Computed values

Q: What does rSCAN give for Sc2TeSe (space group P-6m2) (+1.5% uniaxial strain along [0001])?
A: The cell volume per atom is 23.0 Å³ per atom.

Task: estimate the r2SCAN result for monoclinic K2YBiSeS3 (space group Pm).
Answer: cell volume per atom 27.4 Å³ per atom

Task: estimate the PBEsol result for monoclinic La2Sn2S3OCl2 (space group Pm).
Answer: total (electronic + ionic) dielectric constant 12.1

Task: estimate the SevenNet-l3i5 (machine-learned potential) result for hexagonal YAuSi (space group P-6m2).
Answer: isotropic shear modulus μ (Hill approximation) 33.40 GPa, Hill-averaged Young's modulus 88.88 GPa, C11 176.3 GPa, C12 95.82 GPa, C13 71.18 GPa and C33 74.73 GPa

Q: What does LDA (VWN) give for LaPtGa3 (space group I4mm)?
A: The theoretical electronic band gap is 0.00 eV.

Q: What does PET-OMat-S (machine-learned potential) give for trigonal MgTlAsCl6 (space group P312)?
A: The cell volume per atom is 30.0 Å³ per atom.

Q: What does HSE06+D3(BJ) give for orthorhombic iodine(III) fluoride (space group Cmc21) (pressure: 2 GPa) (remark: without LO-TO splitting)?
A: The highest optical phonon frequency at Γ is 639 cm-1.

Task: estimate the evGW@r2SCAN result for In5GaAs6 (space group P31m).
Answer: theoretical electronic band gap 0.43 eV

Task: estimate the PBEsol result for Sn2HfSiO8 (space group Cmm2).
Answer: theoretical electronic band gap 1.99 eV

Task: estimate the MACE-MPA-0 (machine-learned potential) result for monoclinic Eu6STe5 (space group C2/m).
Answer: ΔHf -1.76 eV per atom

Q: What does SOGGA give for trigonal RbHgScF6 (space group P312) (remark: doubtful: it includes the strain energy of another functional's geometry)?
A: The ΔHf is -2.82 eV per atom.

Task: estimate the rMGGAC result for tetragonal MgAl2Te4 (space group P-42m).
Answer: me* 0.66 mₑ